Computed values

orthorhombic InNa₃O₂ [Pmmm, orthorhombic], Zn substitutional on In (Zn_In), 1/4 substitution by DFT (LDA) (remark: doubtful: it includes the strain energy of another functional's geometry) => energy of substitution -0.65 eV
rhombohedral HfN₄Si₂ [R3m, rhombohedral] by SevenNet-l3i5 (machine-learned potential) => atomic volume 10.1 Å³ per atom
(110) orthorhombic O₅Ta₂ surface [Cmmm, orthorhombic], 14.9-Å-thick slab by DFT (PBEsol) => ionisation energy 6.52 eV
tetragonal SrHfO3 [I4/mcm], (100) surface, 11.4 Å film by DFT (PBEsol) => surface formation energy 1.31 J/m²
orthorhombic B₂C₄Li [Cmmm, orthorhombic], Al substitutional on B (Al_B), 1/8 substitution by MACE-MPA-0 (machine-learned potential) => energy of substitution 2.02 eV
(0001) hexagonal ScSn₃ surface [P6₃/mmc, hexagonal], 8.4-Å-thick slab by DFT (LDA) (remark: doubtful: it includes the strain energy of another functional's geometry) => surface formation energy 0.49 J/m²
2H-LaBr2 [P63/mmc], sheet, 3 layers by PBE+D3(BJ) => cleavage energy 0.26 J/m²
monoclinic GePd₂Pt₂Si₃ [Pm, monoclinic] by DFT (PBEsol) => heat of formation -0.64 eV/atom
tetragonal CdHg₂S₄Sn [P4/mmm, tetragonal] by DFT (PBEsol) (remark: doubtful) => N(E) within ~0.4 eV of E_F 0.200 states/eV per atom
(110) cubic NiSiV surface [F4̄3m, cubic], 7.8-Å-thick slab by DFT (PBE) => surface formation energy 1.92 J/m²
trigonal Al₃As₅In₃P [P3m1, trigonal], Zn substitutional on Al (Zn_Al) (site 2 of 3), 1/9 substitution by DFT (PBE) (remark: doubtful) => energy of substitution 0.86 eV
orthorhombic BiO₄Se₂Y₃ [Amm2, orthorhombic] by DFT (PBEsol) => atomic volume 17.4 Å³ per atom